DFT results

| compound | symmetry | system | theory | remark | specific surface energy [J/m²] |
|---|---|---|---|---|---|
| Ba2MgAs2 | Cmc2_1 | (100)-oriented surface, film 4.5 angstroms in thickness | r2SCAN | - | 0.60 |
| ZrHgS2 | R-3m | (11-20) surface, 7.2 Å film | BLYP | doubtful: it includes the strain energy of another functional's geometry | 0.43 |